DFT (r2SCAN) gives La6YAl (P4/mmm) a La-5d N(EF) per eV per La atom of 1.14, a La-4f N(EF) per eV per La atom of 0.12, an Y-4d N(EF) per eV per Y atom of 1.10 and an Al-3p N(EF) per eV per Al atom of 0.42.
r2SCAN + SOC gives Pt2VAl (P4/mmm) a MCA constant of -1.57 MJ/m³ and an anisotropy energy E_ani of -0.57 meV per magnetic atom.
DFT (r2SCAN) predicts that PbTaSe2 (P-6m2) has a reflectivity for light of wavelength 450 nm of 39 %, a reflectivity for light of wavelength 550 nm of 36 %, a reflectivity for light of wavelength 633 nm of 41 % and a reflectivity for light of wavelength 650 nm of 42 %.
DFT (r2SCAN) predicts that Pt2AgIn2 (P4/mbm) has an enthalpy of formation of -0.42 eV/atom.
DFT (r2SCAN) gives Ta3Ni5Sb5 (C2) a mh* (∥ b) of 0.72 m_e, a hole effective mass at 18° from the c axis of 1.2 m_e and an effective mass of holes at 18° to the bc-plane normal of 4.9 m_e.
r2SCAN+rVV10 gives Al2S2IBr (Cm) a volume of 28.2 Å³ per atom.
DFT (r2SCAN) predicts that KSmHP3O10 (P-1) has a modulus of elasticity in shear of 26.4 GPa, a Young's modulus of 65.4 GPa, a Poisson's coefficient ν of 0.24, a density of 3.48 g/cm³, a K of 38.0 GPa and a universal elastic anisotropy (AU) of 0.99.
DFT (r2SCAN) predicts that CsGdTe3O8 (R-3) has a net magnetic moment μ of 0.54 μB/atom.
DFT (r2SCAN) predicts that HfTiZn2 (P4/mmm) has a mean Bader charge on hafnium atoms of 1.04 e, a mean Bader charge on titanium atoms of 1.09 e and a mean Bader charge on zinc atoms of -1.06 e.
DFT (r2SCAN) predicts that NbOsB (Pbam) has an enthalpy of formation of -0.59 eV/atom.
DFT (r2SCAN) gives Mg4Pt15Al (P4/mmm) a first-neighbor distance r(Pt–Al) of 2.73 Å, a nearest-neighbour Pt–Pt distance of 2.73 Å and a first-neighbor distance r(Mg–Pt) of 2.77 Å.
r2SCAN+U+rVV10 gives C4H6MnO6 (P2_12_12_1) an electric field gradient Vzz at Mn of -2.01 ×10²¹ V/m², an electric field gradient asymmetry η at the manganese nucleus of 0.80, a modulus of the manganese nuclear quadrupole coupling e²Qq/h of 16.0 MHz and a highest Mn NQR frequency of 4.38 MHz.